InP in F-43m, ordered alloy with Al on 1 of 8 In sites, neutral In7AlP8 cell of symmetry F-43m, in shear on (111) along [11-2], other stresses relaxed by GGA-PBEsol (remark: not checked against measurements; earlier instabilities weren't tested) -> ideal shear strength (first peak of the true stress) 4.12 GPa, engineering shear strain at the peak stress 31.5 %, change in the ideal shear strength from the pure host's 3.6 %